[r²SCAN+rVV10] CoBTe3 [C2/m]: volume = 20.9 Å³ per atom
[r²SCAN+rVV10] Ti3PtP2 [Cmcm]: volume = 15.5 Å³ per atom
[PBEsol] LaFe2Si2 [I4/mmm], (001) slab, without spin polarization: surface energy = 1.59 J/m²
[a fit to the RPA's screening (on r²SCAN's bands)] InVO4 [P21/c]: inverse range of the screening = 1.40 Å⁻¹
[r2SCAN] Ti5Mn4Al [P4/m]: volume = 14.2 Å³ per atom
[r2SCAN] Ga5Ge2 [C2/m]: density = 5.02 g/cm³, energy above competing phases = 27 meV/atom, cohesive energy = 3.11 eV/atom, states at Fermi level = 0.00 per eV per atom
[r2SCAN] CaAs2Se4 [R-3m]: volume = 24.8 Å³ per atom
[r²SCAN+rVV10] Ba3Mn2As2Te2 [Pnma]: largest atomic moment = 4.07 μB, magnetisation = 0.00 T, lead of parallel spins over the best other order = -192 meV per magnetic atom